First-principles data

Formula; Space group; Case; Method; Remark; Result
gas-phase dissociative electron attachment e⁻ + ZnMe(NMe2) → ZnMe⁻ + NMe2; -; -; ωB97M-V//ωB97X-D3(BJ); not checked against measurements; thermochemical threshold at 0 K 2.14 eV
the gas-phase dissociative ionization e⁻ + Al(allyl) → Al⁺ + allyl + 2 e⁻; -; -; CCSD(T)//ωB97X-D3(BJ); not checked against measurements; thermochemical threshold at 0 K 8.62 eV
gas-phase reaction PH3 + H2O → PH2(OH) + H2; -; -; CCSD(T)//PBE0-D3(BJ); not checked against measurements; reaction enthalpy at 298 K 33.3 kJ mol⁻¹
alpha-Co; -; V_Co-mediated Ge_Co diffusion, path: the lowest for long-range travel; DFT (PBEsol); "a rival form or path lies close; the same calculation in RPBE missed its lab check"; "volume of migration, defined as +∂E_m/∂p 1.5 Å³; slope of migration energy vs. tensile biaxial strain in the (001) plane -31 meV/%; lowest (signed) strain coefficient of the migration energy among orientations, under uniaxial tension along [100] -41 meV/%; max. dE_m/dε over orientations (uniaxial stress ∥ [100], tensile ε > 0) 55 meV/%"
(001)-oriented monoclinic HfO₂ on amorphous SiO₂; -; "O atom (bonded to 2 Hf at 1.91 to 1.99 Å with an angle of 158°; 2.6 Å from the defect's centre; 0.6 Å into the monoclinic HfO2 from the interface) at an O vacancy with added 2 H (charge -2; 1.2 Å into the monoclinic HfO2 from the interface) in a stack"; r2SCAN ΔSCF on HSE06 geometries; "atoms' shifts narrowly missed their lab check; one small model of the interface"; O 1s BE shift vs. the same atom without the defect -0.95 eV
AlN(0001), with NH2 on three in four of the top Al atoms and NH3 on the rest; -; reaction N-H* + SiMe3(NMe2) → N-SiMe3* + HNMe2 (SiMe3(NMe2) = (dimethylamino)trimethylsilane), 1.00 nm² cell; r2SCAN+rVV10; the polar slab has an unscreened field; "d_TS(H–N) of the bond formed in the reaction 1.03 Å; d_TS(Si–N) of the bond formed in the reaction 2.18 Å; N–H separation at the saddle point for the bond that breaks 2.61 Å; Si–N separation at the saddle point for the bond that breaks 2.12 Å; lower bound on the magnitude of the imaginary vibrational frequency at the transition state 132 cm⁻¹; zero-point energy correction to the transition-state energy relative to the separated reactants 0.14 eV"
I4/mmm Pt2Si(112) with one adsorbed Cl atom per cell; -; 137 Å² surface cell; DFT (r2SCAN); not checked against measurements; "fraction of reflected electrons with conserved in-plane wavevector 0.70; R_inter (fraction of electrons reflected into another band) 0.35"
Na2HgPb; Cmcm; r2SCAN structure, axes c < b < a; LAK + Boltzmann transport with a constant mean free path; "the same calculation in r2SCAN missed its lab check; so anisotropic that a polycrystal's value can lie far from the mean"; "1/(e·abs(mean R_H)) at 295 K 0.0724 ×10²² cm⁻³; carrier Hall mobility normalised to a mean free path of 1 nm at 295 K 9.45 cm²/(V s)"
GaInO₄Zn; P2/m, no. 10; F interstitial, no cation disorder, lowest-energy defect geometry at each charge; DFT (r2SCAN); not checked against measurements; "lowest of the three principal elastic dipole components, charge -1, Fermi level pinned to the VBM (positive = lattice dilation) 1.5 eV; elastic dipole tensor, middle principal component, q = -1, E_F at VBM, positive if the defect expands the lattice 9.0 eV; largest principal elastic dipole component, q = -1, Fermi level referenced to and set at the VBM (positive sign for lattice dilation) 12.5 eV"
gaseous IrH(CO); -; name: carbonylhydridoiridium; r2SCAN-D4//ωB97X-D3(BJ); not checked against measurements; "VIE 8.38 eV; first adiabatic ionization energy 8.38 eV; EA_v 1.14 eV; vertical photodetachment energy of the anion 2.67 eV"
reaction IrCp(CO)2(g) + 5/4 NH3(g) → Ir(s) + 3/4 CpH(g) + 5/4 HCN(g) + 2 CO(g) + 3/2 H2(g); -; -; RPBE//rev-vdW-DF2; this method missed its lab check, putting depositions too far uphill; "reaction energy without zero-point or thermal corrections 3.61 eV; Gibbs free energy of reaction at 200 °C and 1 bar partial pressure of each gas 0.94 eV; Gibbs free energy of reaction at 300 °C and 1 bar partial pressure of each gas 0.48 eV; Gibbs free energy of reaction at 400 °C and 1 bar partial pressure of each gas 0.03 eV"
tetragonal P42/nmc HfO₂ with Sr substituting 3.12% of the cation sites and charge-compensating vacancies on 1.56% of the O sites; -; σ = 0, single SQS configuration, Hf₃₁SrO₆₃; r2SCAN+rVV10; "the tetragonal cell is distorted, and is tetragonal only on average; the atoms moved further after the cell was relaxed, which leaves some stress"; crystal volume per cation-sublattice site 33.40 Å³
InAs (space group F-43m) doped with 5.6×10²⁰ cm⁻³ Cd occupying 3.12% of the In sublattice; -; ordered neutral dopants, r2SCAN+rVV10 lattice parameters of the pristine host, spin-orbit coupling neglected; DFT (r2SCAN); not checked against measurements; Ω_cell × rms hole–dopant matrix element M_kk′ for k and k′ 0.52 Å⁻¹ apart at 0.24 eV from the band edge 49 eV Å³
gaseous Si(CH3)(OCH3)2(CH2CH2CH3); -; -; ωB97X-D3(BJ); -; dipole moment 0.37 D
amorphous In-Ga-Zn-O (In:Ga:Zn = 3:1:1); -; "O atom (bonded to 3 In and 1 Zn; 2.80 Å from the defect) at interstitial H (charge -1; as H on metal; nearest metals In at 1.8 Å, In at 2.2 Å, Ga at 2.9 Å, In at 3.0 Å and Zn at 3.7 Å)"; DFT (r2SCAN); "such values missed their lab check; a learned potential made the glass; usually not the lowest form at this charge; includes a lasting rearrangement of the glass; the sign means little, as η is near 1"; "C_Q (e²qQ/h) of ¹⁷O -2.08 MHz; quadrupolar asymmetry parameter η_Q 0.95"
AlMo₃; Pm3̄n, no. 223; Ru on the Al site; DFT (PBEsol); not checked against measurements; "relative formation energy of Ru (most stable site = 0) under extreme Mo-rich conditions, at which a native defect forms at no energy cost 0.00 eV; relative formation energy of Ru (most stable site = 0) under extreme Al-rich conditions, at which a native defect forms at no energy cost 2.36 eV; ΔE_f relative to the most stable Ru site (midpoint chemical potentials) 1.00 eV"